Calculated properties

rutile TiO2 with 2 Al for Ti and 1 O vacancy in 8 formula units (lowest arrangement found, stress-free, space group Cm) was studied in r2SCAN+rVV10 (remark: not checked against measurements; a lower form of the rutile cell exists), where its share of O in the valence band edge equals 0.98, its share of Ti in the conduction band edge equals 0.89 and its share of O in the conduction band edge equals 0.09.
the gas-phase ion-pair formation e⁻ + GaMe(NH2) → Ga(NH2)⁺ + CH3⁻ + e⁻ was studied in CCSD(T)//ωB97X-D3(BJ) (remark: not checked against measurements), where its thermochemical threshold energy at 0 K equals 9.62 eV.
Within scalar-relativistic Hartree-Fock, an isolated pair of neutral Ge and Y atoms (lowest electronic state found, head-on collision, by centre-of-mass energy) (remark: not checked against measurements) is found to have a distance of closest approach (at 1 eV) of 2.143 Å, a distance of closest approach (at 3 eV) of 1.979 Å, a distance of closest approach (at 10 eV) of 1.691 Å, a distance of closest approach (at 30 eV) of 1.411 Å, a distance of closest approach (at 100 eV) of 1.107 Å and a distance of closest approach (at 300 eV) of 0.843 Å.
Within ωB97M-V//ωB97X-D3(BJ), the gas-phase dissociative electron attachment e⁻ + IrMe3 → IrMe2 + CH3⁻ (remark: not checked against measurements) is found to have a thermochemical threshold energy at 0 K of 2.54 eV.